Relaxed structures from a DFT study of B on Si's site next to C on N's site in Si3N4 (P63/m)

They can include metastable forms and reference structures, such as a clean host or a free molecule. Learned potentials proposed many of the starting structures, and made any amorphous part.

A periodic cell (BCN95Si71, charge -2), relaxed in HSE06:
168
Lattice="0 -13.173 0 11.4082 -6.5865 0 -3.8027 6.5865 11.6245" pbc="T T T"
N 8.623 -15.344 0.725
Si 5.392 -14.683 0.726
Si 10.028 -14.321 0.722
N 5.2 -12.962 0.725
N 1.367 -11.21 0.731
N 8.939 -11.142 0.722
Si -0.212 -10.49 0.728
Si 7.299 -10.366 0.723
N 0.002 -8.772 0.726
C 4.999 -8.744 0.726
N 7.569 -8.678 0.725
Si 1.618 -8.116 0.726
Si 9.159 -8.088 0.727
B 6.251 -7.761 0.726
N 1.404 -6.382 0.726
N 9.079 -6.356 0.727
N 5.183 -4.617 0.726
Si 3.606 -3.921 0.727
N 1.02 -2.175 0.727
N 3.802 -2.197 0.728
Si 2.421 -1.153 0.731
Si 4.08 -9.23 2.136
N 6.263 -6.831 2.101
N 10.386 -17.565 2.187
Si 7.811 -15.854 2.175
N 6.233 -15.132 2.178
N 2.388 -13.38 2.187
N 9.984 -13.363 2.172
Si 5.176 -12.001 2.179
Si 2.22 -11.641 2.188
Si 9.786 -11.627 2.158
N 3.795 -10.978 2.208
N 6.6 -11.023 2.193
N 2.419 -8.577 2.189
N 10.035 -8.546 2.177
Si 1.372 -5.431 2.175
Si 8.985 -5.429 2.177
Si 6.028 -5.145 2.151
N -0.01 -4.387 2.175
N 2.78 -4.412 2.177
N 7.604 -4.391 2.18
Si 0.202 -2.669 2.177
N 8.62 -15.341 3.631
Si 5.395 -14.69 3.63
Si 10.023 -14.317 3.625
N 5.206 -12.969 3.635
N 1.365 -11.21 3.646
N 8.983 -11.199 3.638
Si -0.213 -10.49 3.637
Si 7.392 -10.499 3.628
N -0.008 -8.773 3.641
N 7.612 -8.792 3.64
Si 1.596 -8.113 3.622
Si 9.192 -8.109 3.625
Si 6.226 -7.744 3.55
N 1.404 -6.381 3.63
N 9.036 -6.378 3.636
N 5.185 -4.642 3.612
Si 3.608 -3.927 3.622
N 1.02 -2.177 3.633
N 3.807 -2.204 3.633
Si 2.426 -1.158 3.639
N 4.822 -8.756 3.657
Si 5.18 -12.018 5.085
Si 2.213 -11.656 5.094
N 3.801 -10.977 5.102
N 6.59 -11.008 5.089
Si 4.016 -9.255 5.078
N 2.42 -8.56 5.088
N -1.411 -6.789 5.086
N 6.212 -6.802 5.055
Si 1.383 -5.433 5.08
Si 8.99 -5.433 5.084
Si -1.589 -5.062 5.082
Si 6.02 -5.085 5.064
N 0.005 -4.389 5.085
N 2.792 -4.419 5.078
N 7.609 -4.391 5.083
Si 0.212 -2.671 5.086
Si 7.817 -2.677 5.082
N -1.373 -1.97 5.085
N 6.232 -1.97 5.086
N 2.398 -0.211 5.099
N -1.019 2.182 5.095
N 8.624 -15.347 6.538
N 5.214 -12.97 6.541
N 8.981 -11.205 6.539
Si -0.206 -10.502 6.547
Si 7.394 -10.498 6.536
N -0.001 -8.784 6.545
N 4.817 -8.758 6.541
N 7.605 -8.784 6.535
Si 1.592 -8.107 6.537
Si 9.196 -8.11 6.537
Si -1.38 -7.741 6.539
Si 6.224 -7.741 6.511
N 1.406 -6.382 6.535
N 9.02 -6.381 6.539
N 5.186 -4.622 6.523
Si 3.599 -3.919 6.532
N 1.019 -2.173 6.536
N 3.806 -2.202 6.535
Si 5.395 -1.522 6.541
N 1.376 -11.214 6.554
Si 2.425 -1.157 6.565
Si 5.184 -12.02 7.996
N 3.804 -10.978 7.996
N 6.585 -10.993 7.989
Si 4.014 -9.262 7.992
N 2.426 -8.557 7.992
N -1.409 -6.794 7.994
N 6.197 -6.792 7.976
Si 1.379 -5.43 7.991
Si -1.591 -5.063 7.995
Si 6.018 -5.067 7.983
N -0.001 -4.389 7.979
N 2.791 -4.424 7.98
N 7.611 -4.39 7.986
Si 0.214 -2.667 7.999
Si 7.817 -2.674 7.993
N -1.381 -1.973 7.988
N 6.234 -1.97 7.992
N 2.411 -0.217 8.021
Si -2.418 1.152 7.995
Si 2.216 1.5 8.013
N -1.013 2.172 8
Si 7.39 -10.489 9.445
N 0.003 -8.79 9.447
N 4.816 -8.754 9.445
N 7.597 -8.773 9.436
Si 1.592 -8.103 9.447
Si 6.219 -7.73 9.44
N 1.403 -6.382 9.44
N -2.438 -4.62 9.442
N 5.183 -4.614 9.429
Si 3.592 -3.914 9.442
N 1.02 -2.17 9.42
N 3.81 -2.206 9.434
N -2.397 0.206 9.445
N 5.233 0.208 9.444
N -2.783 4.409 9.445
Si -1.378 -7.744 9.451
Si -2.207 -1.527 9.453
Si 5.39 -1.523 9.453
Si 2.425 -1.158 9.526
N 1.381 1.943 9.465
Si -0.196 2.66 9.457
Si 5.182 -12.016 10.902
N 3.801 -10.977 10.898
N 6.582 -10.978 10.895
Si 4.009 -9.267 10.899
N 2.43 -8.545 10.898
N -1.416 -6.792 10.899
N 6.182 -6.777 10.896
Si 1.374 -5.414 10.897
Si -1.583 -5.054 10.898
Si 5.984 -5.041 10.911
N -0.008 -4.391 10.872
N 2.798 -4.436 10.878
N 7.596 -4.388 10.899
Si 7.807 -2.67 10.902
Si 0.278 -2.643 10.942
N -1.383 -1.991 10.887
N 6.232 -1.96 10.901
Si -2.43 1.155 10.901
Si 2.225 1.441 10.926
N -1.023 2.176 10.901
N 2.461 -0.245 10.976

A periodic cell (BCN95Si71, charge +2), relaxed in HSE06:
168
Lattice="0 -13.173 0 11.4082 -6.5865 0 -3.8027 6.5865 11.6245" pbc="T T T"
N 8.73 -15.401 0.699
B 6.004 -14.295 0.688
Si 10.076 -14.317 0.713
N 5.302 -13.014 0.718
N 1.373 -11.15 0.715
N 8.972 -11.204 0.72
Si -0.232 -10.495 0.721
Si 7.398 -10.484 0.708
N 0.011 -8.796 0.734
N 7.6 -8.774 0.706
N 4.82 -8.747 0.73
Si 1.595 -8.143 0.723
Si 9.186 -8.104 0.708
Si 6.225 -7.734 0.718
N 1.316 -6.436 0.702
N 9.008 -6.38 0.72
N 5.213 -4.622 0.72
N 0.977 -2.176 0.736
Si 3.581 -4.141 0.793
Si 2.289 -1.052 0.791
C 3.433 -2.374 1.563
N 6.423 -14.915 2.006
Si 7.917 -15.873 2.121
Si 5.184 -11.974 2.131
N 10.388 -17.593 2.186
N 9.992 -13.38 2.177
N 2.236 -13.26 2.196
Si 9.791 -11.659 2.177
Si 2.179 -11.547 2.185
N 3.803 -10.965 2.163
N 6.588 -10.983 2.165
Si 4.016 -9.236 2.183
N 2.42 -8.562 2.198
N 10.001 -8.57 2.171
N 6.198 -6.787 2.18
Si 1.289 -5.554 2.185
Si 8.996 -5.447 2.179
Si 6.044 -5.07 2.173
N 2.82 -4.796 2.186
N -0.013 -4.416 2.182
N 7.618 -4.384 2.176
Si 0.153 -2.705 2.18
N 3.46 -2.349 2.889
Si 5.973 -14.387 3.536
N 8.619 -15.335 3.619
Si 10.04 -14.311 3.639
N 5.23 -12.913 3.614
N 8.96 -11.216 3.634
Si -0.235 -10.497 3.648
Si 7.388 -10.486 3.629
N -0.025 -8.795 3.648
N 4.813 -8.753 3.641
N 7.593 -8.778 3.628
Si 9.182 -8.11 3.634
Si 6.217 -7.738 3.634
N 9.015 -6.386 3.635
N 5.204 -4.567 3.622
Si 3.556 -4.112 3.563
N 0.948 -2.177 3.637
Si 2.258 -1.083 3.57
N 1.371 -11.14 3.655
Si 1.57 -8.144 3.665
N 1.305 -6.436 3.671
N 2.773 -4.426 5.048
N 6.294 -1.922 5.021
N 2.408 -0.219 5.04
Si 5.175 -11.969 5.107
Si 2.205 -11.638 5.081
N 3.793 -10.967 5.073
N 6.587 -10.989 5.086
Si 4.003 -9.244 5.097
N 2.415 -8.562 5.122
N -1.423 -6.796 5.101
N 6.183 -6.787 5.083
Si 1.339 -5.455 5.091
Si 8.993 -5.45 5.095
Si -1.611 -5.072 5.094
Si 6.021 -5.068 5.085
N -0.019 -4.395 5.091
N 7.611 -4.403 5.079
Si 0.171 -2.684 5.103
Si 7.879 -2.716 5.087
N -1.402 -1.977 5.093
N -1.032 2.18 5.104
N 3.811 -2.2 6.386
N 8.638 -15.356 6.538
N 5.206 -12.959 6.519
N 1.367 -11.226 6.537
Si 7.396 -10.494 6.548
N 4.805 -8.755 6.55
N 7.593 -8.779 6.541
Si 6.212 -7.739 6.542
N 5.187 -4.6 6.524
Si 3.597 -3.921 6.505
N 1.016 -2.18 6.53
Si 5.394 -1.501 6.494
Si 2.415 -1.165 6.508
N 8.973 -11.213 6.551
Si -0.212 -10.502 6.56
N 0.005 -8.787 6.585
Si 1.594 -8.108 6.59
Si 9.184 -8.106 6.55
Si -1.37 -7.741 6.559
N 1.41 -6.382 6.551
N 9.019 -6.38 6.551
N 6.228 -1.962 7.947
Si 5.183 -12.013 7.99
N 3.8 -10.979 7.981
N 6.587 -11.001 7.993
Si 4.005 -9.259 8.008
N -1.391 -6.804 8.021
N 6.192 -6.787 7.988
Si 1.381 -5.421 7.989
Si -1.588 -5.074 8.002
Si 6.017 -5.065 7.987
N -0.001 -4.388 7.996
N 2.788 -4.399 7.963
N 7.607 -4.386 7.99
Si 0.207 -2.672 7.994
Si 7.818 -2.673 7.987
N -1.377 -1.972 7.993
N 2.405 -0.219 7.963
Si -2.418 1.159 8.003
Si 2.214 1.51 7.986
N -1.014 2.189 8.024
N 2.416 -8.555 8.065
Si 7.396 -10.502 9.447
N 4.827 -8.765 9.447
N 7.607 -8.786 9.449
Si 6.228 -7.741 9.44
N 1.405 -6.363 9.446
N 5.178 -4.612 9.434
Si 3.596 -3.909 9.422
N 1.024 -2.178 9.442
N 3.807 -2.195 9.395
Si -2.209 -1.525 9.447
Si 5.393 -1.515 9.416
Si 2.425 -1.159 9.426
N -2.397 0.202 9.446
N 5.204 0.206 9.435
N 1.386 1.968 9.446
N -2.78 4.412 9.448
Si 1.616 -8.07 9.548
Si -1.369 -7.75 9.48
N -2.423 -4.625 9.453
Si -0.198 2.667 9.482
N 0.023 -8.786 9.615
Si 5.182 -12.017 10.888
N 3.803 -10.962 10.893
N 6.588 -11.012 10.893
Si 4.042 -9.251 10.909
N -1.399 -6.79 10.937
N 6.195 -6.787 10.889
Si 1.396 -5.426 10.886
Si 6.005 -5.067 10.889
Si -1.585 -5.043 10.907
N 0.015 -4.397 10.926
N 2.789 -4.401 10.882
N 7.598 -4.39 10.899
Si 0.222 -2.673 10.898
Si 7.797 -2.682 10.883
N -1.364 -1.98 10.895
N 6.222 -1.967 10.876
N 2.404 -0.208 10.882
Si -2.454 1.131 10.902
Si 2.232 1.511 10.883
N -1.017 2.141 10.932
N 2.511 -8.386 11.041

A periodic cell (BCN95Si71), relaxed in HSE06:
168
Lattice="0 -13.173 0 11.4082 -6.5865 0 -3.8027 6.5865 11.6245" pbc="T T T"
N 8.669 -15.369 0.716
Si 10.038 -14.326 0.724
N 5.244 -13.031 0.742
N 1.38 -11.155 0.714
N 8.985 -11.2 0.726
Si -0.219 -10.489 0.721
Si 7.397 -10.501 0.721
N 0.006 -8.78 0.732
N 4.825 -8.752 0.73
N 7.612 -8.784 0.716
Si 1.598 -8.123 0.729
Si 9.198 -8.099 0.715
Si 6.234 -7.742 0.721
N 1.389 -6.401 0.72
N 9.012 -6.373 0.721
N 5.187 -4.699 0.724
N 1.011 -2.166 0.72
B 5.469 -14.622 0.833
Si 3.634 -3.959 0.782
Si 2.407 -1.116 0.777
C 3.916 -2.149 1.281
N 6.325 -15.019 2.087
Si 5.187 -12.033 2.141
N 10.401 -17.589 2.182
Si 7.829 -15.817 2.151
N 10.004 -13.378 2.182
N 2.27 -13.292 2.178
Si 9.809 -11.657 2.179
Si 2.198 -11.578 2.177
N 3.811 -10.968 2.175
N 6.587 -10.991 2.177
Si 4.024 -9.255 2.187
N 2.431 -8.558 2.195
N 10.036 -8.553 2.173
N 6.221 -6.801 2.186
Si 1.347 -5.479 2.181
Si 8.991 -5.424 2.177
Si 6.047 -5.078 2.169
N 2.778 -4.53 2.174
N -0.004 -4.401 2.18
N 7.617 -4.373 2.18
Si 0.204 -2.688 2.162
N 3.82 -2.183 3.028
Si 5.48 -14.638 3.499
N 8.633 -15.351 3.628
Si 10.027 -14.324 3.637
N 5.19 -12.952 3.623
N 1.378 -11.156 3.646
N 8.981 -11.205 3.635
Si -0.221 -10.489 3.64
Si 7.394 -10.499 3.627
N -0.006 -8.779 3.645
N 4.82 -8.754 3.649
N 7.611 -8.784 3.635
Si 9.198 -8.103 3.627
Si 6.232 -7.746 3.639
N 9.016 -6.377 3.633
N 5.191 -4.611 3.621
Si 3.597 -3.975 3.555
N 1.032 -2.193 3.62
Si 2.368 -1.11 3.551
Si 1.589 -8.121 3.656
N 1.389 -6.399 3.65
N 2.794 -4.369 5.039
N 6.19 -1.978 5.01
N 2.422 -0.226 5.038
Si 5.184 -12.008 5.075
Si 2.218 -11.648 5.074
N 3.804 -10.973 5.087
N 6.59 -10.996 5.084
Si 4.009 -9.254 5.105
N 2.421 -8.558 5.119
N -1.408 -6.791 5.093
N 6.195 -6.794 5.092
Si 1.383 -5.428 5.082
Si 8.985 -5.43 5.089
Si -1.591 -5.067 5.088
Si 6.017 -5.072 5.084
N 0.004 -4.389 5.084
N 7.601 -4.39 5.083
Si 0.209 -2.675 5.081
Si 7.803 -2.675 5.058
N -1.37 -1.963 5.082
N -1.022 2.178 5.095
N 3.802 -2.195 6.423
N 8.597 -15.334 6.519
N 5.214 -12.962 6.524
N 1.37 -11.23 6.531
N 8.984 -11.204 6.543
Si -0.209 -10.501 6.549
Si 7.398 -10.498 6.539
N 7.604 -8.781 6.537
Si 9.196 -8.103 6.539
Si -1.391 -7.744 6.544
N 1.434 -6.37 6.543
N 9.018 -6.376 6.545
N 5.177 -4.621 6.533
Si 3.599 -3.914 6.517
N 1.015 -2.173 6.531
Si 5.393 -1.508 6.49
Si 2.416 -1.159 6.51
N -0.006 -8.782 6.569
N 4.806 -8.755 6.565
Si 1.589 -8.103 6.584
Si 6.217 -7.744 6.55
Si 5.183 -12.013 7.985
N 3.799 -10.976 7.99
N 6.59 -10.997 7.991
Si 3.987 -9.253 8.024
N -1.405 -6.799 8.003
N 6.193 -6.796 8.001
Si 1.389 -5.432 8.007
Si -1.586 -5.071 7.997
Si 6.014 -5.072 7.993
N 0.004 -4.392 7.993
N 2.789 -4.401 7.975
N 7.604 -4.389 7.988
Si 0.208 -2.675 7.992
Si 7.803 -2.671 7.977
N -1.377 -1.969 7.993
N 6.214 -1.969 7.955
N 2.404 -0.217 7.968
Si -2.418 1.16 8.001
Si 2.212 1.511 7.988
N -1.018 2.188 8.008
N 2.394 -8.566 8.057
Si 7.399 -10.501 9.448
N 7.597 -8.78 9.448
N 5.181 -4.616 9.443
Si 3.593 -3.917 9.441
N 1.021 -2.178 9.441
N 3.806 -2.201 9.407
Si 5.391 -1.514 9.423
Si 2.426 -1.164 9.429
N 5.207 0.211 9.437
N 1.369 1.949 9.442
N -2.8 4.421 9.432
N 4.772 -8.737 9.48
Si -1.39 -7.743 9.465
Si 6.201 -7.747 9.459
N 1.415 -6.38 9.457
N -2.42 -4.621 9.45
Si -2.214 -1.518 9.452
N -2.376 0.215 9.456
Si -0.205 2.672 9.47
N -0.014 -8.785 9.555
Si 1.587 -8.102 9.564
Si 5.173 -12.002 10.892
N 3.792 -10.96 10.897
N 6.59 -11.005 10.894
Si 3.936 -9.221 10.948
N -1.403 -6.798 10.92
N 6.203 -6.785 10.901
Si 1.4 -5.478 10.939
Si -1.576 -5.06 10.907
Si 6.019 -5.064 10.898
N 0.021 -4.405 10.914
N 2.787 -4.412 10.894
N 7.612 -4.384 10.9
Si 0.222 -2.688 10.901
Si 7.812 -2.667 10.891
N -1.366 -1.979 10.898
N 6.225 -1.965 10.88
N 2.416 -0.219 10.881
Si -2.414 1.163 10.913
Si 2.22 1.505 10.892
N -1.006 2.199 10.936
N 2.343 -8.53 11.062

A periodic cell (BCN95Si71, charge -1, net moment 1 μB), relaxed in HSE06:
168
Lattice="0 -13.173 0 11.4082 -6.5865 0 -3.8027 6.5865 11.6245" pbc="T T T"
N 8.645 -15.359 0.727
B 5.442 -14.636 0.726
Si 2.438 -14.301 0.724
Si 10.027 -14.331 0.728
N 5.266 -13.025 0.726
N 1.381 -11.179 0.726
N 8.987 -11.2 0.726
Si -0.212 -10.496 0.726
Si 7.396 -10.503 0.725
N 0.004 -8.781 0.729
N 4.823 -8.755 0.731
N 7.612 -8.785 0.724
Si 1.597 -8.113 0.733
Si 9.198 -8.1 0.72
Si 6.233 -7.742 0.728
N 1.406 -6.388 0.73
N 9.01 -6.373 0.723
N 5.178 -4.719 0.727
Si 3.639 -3.928 0.728
N 1.012 -2.157 0.722
C 3.95 -2.136 0.727
Si 7.763 -15.808 2.149
N 6.212 -15.08 2.08
Si 5.198 -12.059 2.141
N 10.396 -17.59 2.181
N 2.353 -13.355 2.187
N 10.003 -13.377 2.179
Si 9.821 -11.652 2.178
Si 2.216 -11.636 2.18
N 3.817 -10.985 2.172
N 6.587 -10.994 2.178
Si 4.022 -9.272 2.185
N 2.432 -8.561 2.192
N 10.033 -8.553 2.176
N 6.22 -6.805 2.192
Si 1.385 -5.435 2.181
Si 8.977 -5.417 2.178
Si 6.023 -5.079 2.179
N 0.005 -4.389 2.18
N 2.791 -4.432 2.177
N 7.6 -4.375 2.181
Si 0.215 -2.67 2.17
Si 5.399 -14.687 3.542
N 8.605 -15.342 3.616
Si 10.012 -14.331 3.628
N 5.201 -12.965 3.623
N 1.379 -11.182 3.637
N 8.983 -11.204 3.631
Si -0.213 -10.496 3.634
Si 7.393 -10.503 3.627
N -0.008 -8.78 3.639
N 4.819 -8.761 3.645
N 7.61 -8.787 3.641
Si 1.588 -8.111 3.646
Si 9.197 -8.103 3.629
Si 6.229 -7.749 3.641
N 1.406 -6.385 3.639
N 9.012 -6.377 3.632
N 5.176 -4.625 3.631
Si 3.592 -3.914 3.619
N 1.015 -2.176 3.632
N 3.794 -2.194 3.581
Si 2.416 -1.148 3.618
N 6.213 -1.971 5.041
Si 5.179 -12.022 5.068
Si 2.209 -11.65 5.086
N 3.8 -10.976 5.088
N 6.586 -11 5.082
Si 4.007 -9.26 5.098
N 2.42 -8.556 5.108
N -1.414 -6.794 5.084
N 6.195 -6.795 5.093
Si 1.382 -5.435 5.091
Si 8.982 -5.429 5.086
Si -1.592 -5.069 5.084
Si 6.011 -5.067 5.084
N 0 -4.393 5.088
N 2.784 -4.41 5.081
N 7.602 -4.39 5.087
Si 0.209 -2.676 5.083
Si 7.8 -2.669 5.064
N -1.376 -1.967 5.085
N 2.387 -0.205 5.08
N -1.02 2.175 5.089
N 8.612 -15.347 6.524
N 5.209 -12.967 6.527
N 1.371 -11.205 6.541
N 8.979 -11.202 6.536
Si -0.214 -10.499 6.545
Si 7.392 -10.5 6.535
N 7.601 -8.783 6.541
Si 9.194 -8.106 6.539
Si -1.39 -7.743 6.538
Si 6.217 -7.744 6.547
N 1.409 -6.381 6.549
N 9.015 -6.379 6.541
N 5.175 -4.619 6.539
Si 3.589 -3.913 6.536
N 1.015 -2.175 6.538
N 3.798 -2.197 6.519
Si 5.392 -1.52 6.504
Si 2.419 -1.154 6.531
N -0.008 -8.782 6.556
N 4.809 -8.758 6.555
Si 1.587 -8.107 6.573
Si 5.179 -12.019 7.983
N 3.799 -10.977 7.989
N 6.586 -11 7.988
Si 3.997 -9.256 8.014
N 2.409 -8.559 8.036
N -1.418 -6.792 7.991
N 6.192 -6.793 7.998
Si 1.379 -5.435 8.007
Si -1.592 -5.064 7.992
Si 6.012 -5.068 7.993
N -0.001 -4.39 7.991
N 2.784 -4.412 7.991
N 7.603 -4.392 7.99
Si 0.209 -2.675 7.993
Si 7.81 -2.673 7.982
N -1.377 -1.968 7.993
N 6.225 -1.967 7.97
N 2.394 -0.208 7.987
Si -2.422 1.155 7.997
Si 2.209 1.519 7.995
N -1.02 2.178 8
Si 7.392 -10.497 9.444
N 7.597 -8.78 9.446
N -2.423 -4.595 9.439
N 5.179 -4.617 9.445
Si 3.59 -3.916 9.447
N 1.019 -2.176 9.444
N 3.807 -2.201 9.429
Si -2.215 -1.523 9.45
Si 5.395 -1.517 9.431
Si 2.428 -1.162 9.439
N -2.397 0.203 9.447
N 5.209 0.209 9.439
N 1.373 1.961 9.448
N -2.791 4.412 9.435
N -0.01 -8.78 9.497
N 4.802 -8.755 9.462
Si 1.596 -8.101 9.535
Si -1.389 -7.735 9.453
Si 6.209 -7.744 9.454
N 1.399 -6.378 9.453
Si -0.211 2.673 9.461
Si 5.175 -12.004 10.894
N 3.798 -10.961 10.895
N 6.593 -11.004 10.896
Si 3.96 -9.222 10.929
N -1.45 -6.768 10.885
N 6.2 -6.79 10.901
Si 1.395 -5.472 10.935
Si 6.018 -5.066 10.899
Si -1.586 -5.049 10.897
N 0.014 -4.399 10.907
N 2.785 -4.408 10.897
N 7.61 -4.389 10.898
Si 0.22 -2.686 10.902
Si 7.819 -2.669 10.898
N -1.37 -1.975 10.9
N 6.229 -1.966 10.887
N 2.418 -0.218 10.888
Si -2.418 1.153 10.904
Si 2.22 1.508 10.9
N -1.012 2.156 10.904
N 2.409 -8.494 10.997

A periodic cell (BCN95Si71, charge -2), relaxed in HSE06:
168
Lattice="0 -13.173 0 11.4082 -6.5865 0 -3.8027 6.5865 11.6245" pbc="T T T"
N 8.649 -15.366 0.726
B 5.393 -14.661 0.726
Si 2.51 -14.345 0.724
Si 10.024 -14.334 0.727
N 5.264 -13.023 0.726
N 1.384 -11.172 0.725
N 8.986 -11.201 0.725
Si -0.208 -10.497 0.725
Si 7.394 -10.504 0.725
N 0.004 -8.781 0.726
N 4.825 -8.755 0.73
N 7.612 -8.785 0.725
Si 1.596 -8.109 0.732
Si 9.202 -8.102 0.72
Si 6.233 -7.739 0.727
N 1.398 -6.389 0.73
N 9.012 -6.374 0.723
N 5.172 -4.717 0.727
Si 3.643 -3.846 0.728
N 1.019 -2.159 0.722
C 3.952 -2.138 0.726
N 6.225 -15.077 2.094
Si 5.194 -12.066 2.139
N 10.398 -17.593 2.18
Si 7.761 -15.806 2.152
N 2.347 -13.352 2.189
N 9.998 -13.377 2.179
Si 9.825 -11.652 2.177
Si 2.215 -11.647 2.179
N 3.815 -10.984 2.174
N 6.586 -10.994 2.178
Si 4.022 -9.274 2.183
N 2.435 -8.556 2.19
N 10.036 -8.556 2.176
N 6.222 -6.802 2.191
Si 1.395 -5.431 2.181
Si 8.976 -5.416 2.176
Si 6.014 -5.07 2.172
N 0.005 -4.391 2.182
N 2.791 -4.439 2.181
N 7.602 -4.376 2.183
Si 0.228 -2.668 2.164
Si 5.393 -14.697 3.543
N 8.617 -15.351 3.62
Si 10.014 -14.332 3.627
N 5.201 -12.967 3.624
N 1.382 -11.174 3.639
N 8.982 -11.203 3.63
Si -0.211 -10.496 3.633
Si 7.392 -10.503 3.625
N -0.006 -8.78 3.632
N 4.822 -8.761 3.642
N 7.611 -8.787 3.642
Si 1.589 -8.109 3.643
Si 9.201 -8.105 3.627
Si 6.23 -7.746 3.637
N 1.398 -6.387 3.641
N 9.014 -6.378 3.63
N 5.175 -4.623 3.631
Si 3.587 -3.903 3.613
N 1.019 -2.176 3.632
Si 2.428 -1.147 3.613
N 3.797 -2.193 3.679
N 6.223 -1.967 5.049
Si 5.178 -12.025 5.066
Si 2.209 -11.649 5.086
N 3.802 -10.975 5.089
N 6.586 -11 5.082
Si 4.009 -9.26 5.095
N 2.425 -8.552 5.104
N -1.417 -6.793 5.083
N 6.197 -6.794 5.091
Si 1.384 -5.436 5.091
Si 8.983 -5.429 5.084
Si -1.591 -5.068 5.082
Si 6.01 -5.064 5.079
N 0 -4.393 5.089
N 2.785 -4.417 5.085
N 7.603 -4.391 5.088
Si 0.216 -2.676 5.078
Si 7.804 -2.668 5.067
N -1.373 -1.968 5.085
N 2.382 -0.2 5.084
N -1.017 2.171 5.088
N 8.618 -15.35 6.528
N 5.21 -12.968 6.528
N 1.373 -11.2 6.543
N 8.98 -11.198 6.534
Si -0.214 -10.497 6.546
Si 7.392 -10.501 6.533
N -0.005 -8.782 6.529
N 7.603 -8.783 6.54
Si 9.196 -8.106 6.537
Si -1.387 -7.742 6.539
Si 6.219 -7.742 6.544
N 1.405 -6.382 6.549
N 9.013 -6.382 6.538
N 5.175 -4.618 6.538
Si 3.587 -3.912 6.535
N 1.018 -2.175 6.537
N 3.8 -2.196 6.545
Si 5.394 -1.523 6.506
Si 2.423 -1.152 6.531
N 4.815 -8.761 6.55
Si 1.589 -8.109 6.571
Si 5.179 -12.019 7.983
N 3.801 -10.977 7.987
N 6.588 -11.002 7.987
Si 4 -9.255 8.012
N 2.42 -8.553 8.028
N -1.424 -6.788 7.987
N 6.192 -6.793 7.995
Si 1.378 -5.439 8.01
Si -1.593 -5.065 7.992
Si 6.014 -5.066 7.991
N -0.001 -4.389 7.989
N 2.783 -4.415 7.992
N 7.605 -4.392 7.988
Si 0.212 -2.676 7.992
Si 7.817 -2.673 7.987
N -1.374 -1.967 7.991
N 6.23 -1.967 7.973
N 2.394 -0.206 7.988
Si -2.42 1.155 7.997
Si 2.207 1.523 8
N -1.018 2.17 7.996
Si 7.394 -10.497 9.443
N -0.006 -8.779 9.397
N 7.6 -8.78 9.444
N -2.421 -4.588 9.436
N 5.179 -4.618 9.444
Si 3.589 -3.916 9.448
N 1.021 -2.175 9.443
N 3.809 -2.201 9.435
Si -2.214 -1.522 9.448
Si 5.398 -1.52 9.434
Si 2.43 -1.158 9.441
N -2.405 0.199 9.444
N 5.212 0.208 9.438
N 1.373 1.965 9.449
N -2.786 4.411 9.436
N 4.815 -8.764 9.456
Si 1.589 -8.11 9.534
Si -1.377 -7.735 9.458
Si 6.212 -7.745 9.452
N 1.398 -6.38 9.452
Si -0.215 2.684 9.467
Si 5.173 -12.004 10.893
N 3.799 -10.963 10.892
N 6.595 -11.007 10.894
Si 3.958 -9.22 10.925
N -1.457 -6.766 10.883
N 6.196 -6.791 10.899
Si 1.391 -5.479 10.937
Si -1.588 -5.061 10.897
Si 6.022 -5.065 10.898
N 0.013 -4.398 10.904
N 2.783 -4.407 10.896
N 7.61 -4.391 10.895
Si 0.22 -2.688 10.901
Si 7.833 -2.668 10.905
N -1.367 -1.97 10.898
N 6.233 -1.969 10.888
N 2.419 -0.216 10.888
Si -2.408 1.156 10.904
Si 2.211 1.517 10.907
N -1.012 2.148 10.9
N 2.422 -8.491 10.982
